DFT results

1. monoclinic CaLaAg4Ge4 in C2/m, monoclinic: GGA-PBE mean distance from the Ag site to its 4 nearest neighbours 2.672 Å
2. monoclinic AgGaSeTe in Cc, monoclinic: GGA-PBEsol mean distance from the Ag site to its 4 nearest neighbours 2.671 Å
3. monoclinic ordered AgGa0.5Al0.5O2 in Pc, monoclinic: GGA-PBEsol mean distance from the Ag site to its 4 nearest neighbours 2.361 Å